Simulation summary

PBE0-D3(BJ) run on the gas-phase reaction GeMe3(CF3) → GeMe2(CF3) + Me finished: BDE_298 = 333.1 kJ/mol, ΔS(298 K, 1 bar) for the reaction = 172 J/(mol K)